Simulation summary

Crystal & Space group & System & Theory & Result \\
\hline
MgCdZn2O4 & C2 & C2 order & DFT-LDA & hole effective mass mh* harmonically averaged over directions 0.592 m₀; energy relative to the ordered Amm2 structure -10.58 meV/atom \\
aktashite (Hg3Cu6As4S12) & - & - & MACE-MPA-0+D3(BJ) (machine-learned potential) & lowest optical phonon frequency at Γ (imaginary shown as negative) 35.11 1/cm \\